Calculated properties

[r²SCAN+rVV10] amorphous Ge90Ba10 oxide (remark: a learned potential made the glass): density = 3.981 g/cm^3, Young's modulus = 46.9 GPa, mean coordination of the cations = 4.49, mean bond distance = 1.951 Å, formation energy = -1.86 eV/atom
[r²SCAN with HSE06's shift] a-Hf–Nb–Ti–La–O (9.9 at.% Hf, 8.9 at.% Nb, 7.6 at.% Ti, 6.6 at.% La and 67.1 at.% O) (remark: a learned potential made the glass): theoretical Tauc optical gap = 4.35 eV, real part of the refractive index at 633 nm = 2.154
[a learned potential] a-GaSiTe (atomic ratio Ga:Si:Te = 12:15:73): density = 4.886 g/cm^3, atomic number density ρ0 = 27.83 atoms/nm³, mean coordination number = 2.65
[r2SCAN meta-GGA] a-Si–Al–P–O (21.1 at.% Si, 8.5 at.% Al, 4.4 at.% P and 66 at.% O) (remark: a learned potential made the glass): low-frequency dielectric constant = 4.07
[r²SCAN with HSE06's shift] a-Si–Y–B–O–N (17.5 at.% Si, 13.6 at.% Y, 7.8 at.% B, 48.8 at.% O and 12.2 at.% N) (remark: a learned potential made the glass): theoretical Tauc optical gap = 5.38 eV, real part of the refractive index at 633 nm = 1.781
[r2SCAN meta-GGA] amorphous Zn70In20Mg10 oxide (remark: a learned potential made the glass): low-frequency dielectric constant = 12.4
[a learned potential] amorphous Sb24.5As24Ge11.5Se40: density = 4.935 g/cm^3, atomic number density ρ0 = 33.87 atoms/nm³, mean coordination number = 2.842
[r²SCAN with HSE06's shift] a-Ge3Se3S4 (remark: a learned potential made the glass): real part of the refractive index at 1550 nm = 2.199
[a learned potential] a-Si–Al–Y–O–N (19.9 at.% Si, 15.7 at.% Al, 3.1 at.% Y, 47.8 at.% O and 13.5 at.% N): density = 2.937 g/cm^3, atomic number density ρ0 = 79.97 atoms/nm³, average cation CN = 4.306
[r²SCAN+rVV10] a-GeSbTeS (atomic ratio Ge:Sb:Te:S = 10:60:9:21) (remark: a learned potential made the glass): density = 5.389 g/cm^3, Young's modulus = 29.2 GPa, mean coordination number = 2.87, mean bond distance = 2.727 Å, formation energy = 0.00485 eV/atom
[r²SCAN with HSE06's shift] a-Si–Y–O–N (29.3 at.% Si, 9.8 at.% Y, 36.6 at.% O and 24.4 at.% N) (remark: a learned potential made the glass): theoretical Tauc optical gap = 4.82 eV, real part of the refractive index at 633 nm = 1.830
[r²SCAN+rVV10] a-Zn–Si–O (31 at.% Zn, 12.7 at.% Si and 56.3 at.% O) (remark: a learned potential made the glass): density = 4.464 g/cm^3, Young's modulus = 89.6 GPa, mean coordination of the cations = 4.16, mean bond distance = 1.889 Å, formation energy = -2.11 eV/atom
[r²SCAN with HSE06's shift] a-Ge2SbTe4Se3 (remark: a learned potential made the glass): real part of the refractive index at 1550 nm = 3.499
[r²SCAN with HSE06's shift] a-AsSbSe (atomic ratio As:Sb:Se = 5:45:50) (remark: a learned potential made the glass; this method failed a lab check: Tauc gap, between like materials): theoretical Tauc optical gap = 1.04 eV
[r²SCAN+rVV10] a-GeTeSe (atomic ratio Ge:Te:Se = 5:70:25) (remark: a learned potential made the glass): density = 5.403 g/cm^3, Young's modulus = 18.4 GPa, mean coordination number = 2.28, mean bond distance = 2.701 Å, formation energy = 0.0774 eV/atom
[r²SCAN with HSE06's shift] a-GeSiTeSe (atomic ratio Ge:Si:Te:Se = 11:6:55:28) (remark: a learned potential made the glass): real part of the refractive index at 1550 nm = 3.903
[r²SCAN+rVV10] amorphous Ta31Ti31Si17Te21 oxide (remark: a learned potential made the glass): density = 5.176 g/cm^3, Young's modulus = 72.6 GPa, mean coordination of the cations = 4.90, mean bond distance = 1.888 Å, formation energy = -2.70 eV/atom
[r²SCAN+rVV10] a-Si–O–N (36.5 at.% Si, 44.4 at.% O and 19 at.% N) (remark: a learned potential made the glass): density = 2.453 g/cm^3, Young's modulus = 110 GPa, mean coordination of the cations = 3.98, mean bond distance = 1.663 Å, formation energy = -2.28 eV/atom
[r2SCAN meta-GGA] amorphous Ge33As26Te41 (remark: a learned potential made the glass): low-frequency dielectric constant = 24.7
[r²SCAN+rVV10] a-Zr–Ti–Pb–O (17.9 at.% Zr, 10.4 at.% Ti, 7.5 at.% Pb and 64.2 at.% O) (remark: a learned potential made the glass): density = 5.848 g/cm^3, Young's modulus = 98.0 GPa, mean coordination of the cations = 6.05, mean bond distance = 2.158 Å, formation energy = -3.19 eV/atom
[r²SCAN+rVV10] a-GeTeSe (atomic ratio Ge:Te:Se = 24:44:32) (remark: a learned potential made the glass): density = 4.914 g/cm^3, Young's modulus = 17.8 GPa, mean coordination number = 2.55, mean bond distance = 2.551 Å, formation energy = -0.0485 eV/atom
[r²SCAN+rVV10] amorphous Si70Al18B12 oxynitride with 21% N (remark: a learned potential made the glass): density = 2.498 g/cm^3, Young's modulus = 97.8 GPa, mean coordination of the cations = 3.89, mean bond distance = 1.654 Å, formation energy = -2.48 eV/atom
[r²SCAN+rVV10] a-Ta–Si–O (27.3 at.% Ta, 1.4 at.% Si and 71.2 at.% O) (remark: a learned potential made the glass): density = 7.211 g/cm^3, Young's modulus = 89.2 GPa, mean coordination of the cations = 5.47, mean bond distance = 1.936 Å, formation energy = -3.01 eV/atom
[HSE06 hybrid DFT] a-Si–Al–Y–O–N (21 at.% Si, 10.3 at.% Al, 6.9 at.% Y, 49.4 at.% O and 12.3 at.% N) (remark: a learned potential made the glass): theoretical energy gap including band tails = 4.60 eV
[r²SCAN+rVV10] a-Si3N2OH4 (2.102 g/cm3) (remark: a learned potential made the glass): Young's modulus = 61.0 GPa, mean bond distance = 1.725 Å, formation energy = -0.841 eV/atom, pressure P = 3.0 GPa
[r2SCAN meta-GGA] a-SiAsSbSe (atomic ratio Si:As:Sb:Se = 8:27:20:45) (remark: a learned potential made the glass): low-frequency dielectric constant = 14.6
[r²SCAN+rVV10] a-Ta–Bi–La–Si–O (16.4 at.% Ta, 9.2 at.% Bi, 3.6 at.% La, 3.6 at.% Si and 67.3 at.% O) (remark: a learned potential made the glass): density = 7.253 g/cm^3, Young's modulus = 75.0 GPa, mean coordination of the cations = 5.62, mean bond distance = 2.113 Å, formation energy = -2.73 eV/atom
[r²SCAN with HSE06's shift] a-GeSbTeSe (atomic ratio Ge:Sb:Te:Se = 11:25:39:25) (remark: a learned potential made the glass): real part of the refractive index at 1550 nm = 4.022
[r²SCAN with HSE06's shift] a-Nb–Hf–La–O (16 at.% Nb, 8 at.% Hf, 8 at.% La and 68 at.% O) (remark: a learned potential made the glass): theoretical Tauc optical gap = 4.39 eV, real part of the refractive index at 633 nm = 2.142
[r²SCAN+rVV10] a-GeTeSe (atomic ratio Ge:Te:Se = 46:5:49) (remark: a learned potential made the glass): density = 4.782 g/cm^3, Young's modulus = 27.1 GPa, mean coordination number = 2.88, mean bond distance = 2.498 Å, formation energy = -0.128 eV/atom
[r2SCAN meta-GGA] amorphous Sb31Si19Ga14Te36 (remark: a learned potential made the glass): low-frequency dielectric constant = 26.0
[r²SCAN with HSE06's shift] amorphous Zr51Bi29Nb20 oxide (remark: a learned potential made the glass): theoretical Tauc optical gap = 3.93 eV, real part of the refractive index at 633 nm = 2.275